First-principles data

formula & symmetry & method & result \\
\hline
rock salt hafnium(IV) carbide & Fm$\bar{3}$m, No. 225 & r²SCAN, from the Fermi surface & mean free-carrier plasma frequency ω$_{pl}$ 3.74 eV \\
InGa$_{2}$Sb$_{3}$ & Cc, No. 9 & r²SCAN+rVV10 & B$_{0}$ 52 GPa \\
SrCa(O$_{2}$)$_{2}$ & C2/m, No. 12 & the Bethe-Salpeter equation for an X-ray absorption spectrum (on r²SCAN's bands) & Bethe–Salpeter O 1s photoabsorption cross section at the lowest-energy peak 5.25 Mb \\
Lu$_{2}$O$_{2}$(O$_{2}$) & Fmmm, No. 69 & r²SCAN & V/N 16 Å³ per atom \\